DFT results

Formula  System  Theory  Remark  Φ [eV]  ΔWF vs. unmodified surface [eV]
TiN(100) + 22.4 O/nm² (adsorbed on the bare surface)  cell area 0.71 nm²  r2SCAN+rVV10  a rebuilt layer, which a real surface needn't reach; the slab may be too thin  4.97  2.17